Computed values

Crystal	System	Theory	Remark	ΔEf [eV per atom]
SbGaSe2S	sheet	PBE+D3	doubtful: it includes the strain energy of another functional's geometry	-0.32